{"formula": "Sr2N2Cl", "sg": "C2/c", "case": "-1% biaxial strain in the (001) plane", "xc": "HSE06", "computed band gap E_g [eV]": 0.00}
{"formula": "γ-H₄NBr", "case": "+0.75% uniaxial strain along [100]", "xc": "B3LYP", "remark": "doubtful: the step to a band edge, which was taken from another method's bands, may not hold here", "computed band gap E_g [eV]": 5.87}